DFT results

Calculations on K2InBr5 [C2] with MACE-MPA-0 (machine-learned potential) yield a softest optical mode frequency at q = 0 (negative if unstable) of 18.57 cm⁻¹.
With optB88-vdW, we obtain for AuCuGa2Te4 [I-42m] (remark: doubtful: the pseudopotential, basis or grid may have caused an error) a softest optical mode frequency at q = 0 (negative if unstable) of 33.98 cm⁻¹.
Calculations on Ga2AlAsSb2 [P3m1] (under uniaxial strain of +2.25% in the [0001] direction, other dimensions fixed) with HSE yield a softest optical mode frequency at q = 0 (negative if unstable) of 49.58 cm⁻¹.
Calculations on α-BeI2 [Ibam] with rev-vdW-DF2 yield a softest optical mode frequency at q = 0 (negative if unstable) of 45.84 cm⁻¹, a lattice thermal conductivity at 300 K, averaged over x, y and z of 1.541 W/m-K and a directionally averaged lattice thermal conductivity at 300 K without isotope scattering of 1.541 W/m-K.